Crystal  Space group  Case  Functional  Remark  Result
(1 1 0)-oriented FeCuO surface  P4/nmm  d_slab = 8.0 Å  optPBE-vdW  not the ground state; doubtful: it includes the strain energy of another functional's geometry  surface energy 0.82 J/m²
TaNb7N5  Amm2  neutral V_{Nb} (site 3 of 4), supercell size: 26 atoms  hybrid DFT (HSE06)  -  density of states within about 0.4 eV of the Fermi level 0.349 states/eV per atom
Sr4Ni3PdIn4  Pm  -  DFT (PBEsol)  -  computed band gap 0.00 eV
B19 MoRh  Pmma  (001) surface, 4.8 Å film  DFT (PBEsol)  -  surface energy 2.57 J/m²
Mo3ReSe8  Imm2  -  HSE06+D3(BJ)  -  density of states within about 0.4 eV of the Fermi level 0.182 states/eV per atom
3R-gallium monoselenide  -  Pb_{Ga} (site 2 of 2), 1/14 substitution  HSE06+D3(BJ)  doubtful: it includes the strain energy of another functional's geometry  substitution energy 2.17 eV
Mg6IrPd2  P-3m1  neutral V_{Mg} (next to 1 Ir, 3 Mg and 3 Pd), supercell size: 36 atoms  hybrid DFT (HSE06)  -  density of states within about 0.4 eV of the Fermi level 0.339 states/eV per atom
TiV2MoO10  P4  neutral F interstitial, 28-atom cell  DFT (PBEsol)  -  computed widest gap near the Fermi level 1.489 eV; computed gap between filled and empty levels 0.000 eV
Co2C  Pnnm  (110) surface, 12.2 Å film  DFT (PBEsol)  -  surface energy 2.56 J/m²
GaAlSb2  C222  neutral Ga_{Al} (site 2 of 2), relative to the pure elements, supercell of 24 atoms  DFT (PBEsol)  -  defect formation energy 0.00 eV
(0 0 1)-oriented VGa2Al8 surface  P-1  d_slab = 20.8 Å  hybrid DFT (HSE06)  -  work function 4.27 eV
inverse Heusler Fe2CoGe  -  Sc_{Co}, 1/8 substitution  DFT (PBEsol)  -  density of states within about 0.4 eV of the Fermi level 0.631 states/eV per atom; spin polarisation near the Fermi level -10.68 %; net spin moment of the cell 39.64 μB; largest spin moment on one atom 2.670 μB